compound, space group, case, theory, remark, volume [Å³/atom]
hexagonal Al3Zn2IrY3, No. 189, -, PET-OMat-S (machine-learned potential), -, 20
monoclinic Al2B4AsP3Sb2, No. 8, -, PET-OMat-S (machine-learned potential), -, 17
orthorhombic Pt2Rh2VTi3, No. 69, -, MACE-MPA-0 (machine-learned potential), not the ground state, 15
tetragonal AlZn2Cu, No. 119, -, rVV10, -, 15
orthorhombic ordered Hf0.25Zr0.75O2, No. 21, -, PBEsol, -, 14
trigonal In3BN3P, No. 156, -, PBEsol, -, 15
monoclinic PdGeS4, No. 10, -, optPBE-vdW, -, 21
tetragonal Ni2PtPdGeSi, No. 99, -2.4% uniaxial strain along [110], MACE-MPA-0 (machine-learned potential), -, 13
tetragonal Pt5AgTa2, No. 123, -, PBEsol, -, 15
rhombohedral Cu2Pt3, No. 166, -, PET-OMat-S (machine-learned potential), -, 14
orthorhombic Al6Pt3Nb2Ta, No. 65, -, HSE06, -, 15
Mo2Si, P4/nmm, -, PET-OMat-S (machine-learned potential), -, 15